crystal; symmetry; theory; result
Co5Cu2Ru; Immm; DFT (r2SCAN); "density 9.337 g/cm³; mean distance to the nearest neighbour 2.523 Å; lattice constant a 5.047 Å; lattice constant b 5.110 Å; lattice constant c 7.211 Å; mean distance from Co to its 12 nearest neighbours 2.543 Å"
Ge2MgSrZn2; P-3m1; DFT (r2SCAN); energy of formation -0.38 eV per atom